crystal & system & method & remark & complex binding energy ($\mathrm{Mg_{Al}}^{2+}$ + $\mathrm{Sr_{La}}^{0}$ → ($\mathrm{Mg_{Al}}$–$\mathrm{Sr_{La}}$)$^{2+}$, positive means attraction) [eV] \\
\hline
rhombohedral perovskite LaAlO$_{3}$ & complex of magnesium on the aluminum site and strontium on the lanthanum site & PBE0 & the host may rearrange around Mg_Al–Sr_La(+2); a level of Mg_Al–Sr_La may be missing & 0.45 \\